First-principles data

Calculations on B2 Ge1 Mo6 [No. 149] with LDA yield an atomic volume of 14.5 Å3/atom.
Calculations on Ga1 N1 Zr2 [No. 160] with PBEsol yield an atomic volume of 15.8 Å3/atom.